Compound  System  Functional  Remark  Result
gas-phase reaction SiMe2(NMe2)2 + H2O → SiMe(NMe2)2(OH) + CH4  -  ωB97M-V//PBE0-D3(BJ)  not checked against measurements; the barrier from the reactants' complex may be much higher  ΔH‡ (298 K), one step, relative to separated reactants 186.0 kJ mol⁻¹; ΔG‡ (298 K, 1 bar), one step, relative to separated reactants 237 kJ mol⁻¹; ΔG‡ (500 K, 1 bar), one step, relative to separated reactants 272 kJ mol⁻¹; ΔG‡ (700 K, 1 bar), one step, relative to separated reactants 305 kJ mol⁻¹
gas-phase reaction Mg(OiPr)2 + NH3 → Mg(NH2)(OiPr) + iPrOH  -  CCSD(T)//PBE0-D3(BJ)  not checked against measurements; the saddle lies below the separated products; the reactants first form a complex; the barrier from the reactants' complex may be much higher  ΔH‡ (298 K), one step, relative to separated reactants -35.0 kJ mol⁻¹
gas-phase oxidative addition Ir(EtCp) + CH3OH → IrH(CH3O)(EtCp)  -  PW6B95-D3(BJ)//ωB97X-D3(BJ)  the same calculation in ωB97M-V missed its lab check on activation energies; strong spin-orbit coupling is left out  activation enthalpy at 298 K relative to the separated reactants on the singlet surface -70.8 kJ mol⁻¹
gas-phase reaction Ga(Me-amd) + H2O → Ga(OH) + HMe-amd  Me-amd: N,N'-dimethylacetamidinato  r²SCAN-D4//PBE0-D3(BJ)  not checked against measurements; the saddle lies below the separated products; the reactants first form a complex; the barrier from the reactants' complex may be much higher  ΔH‡ (298 K), one step, relative to separated reactants -29.0 kJ mol⁻¹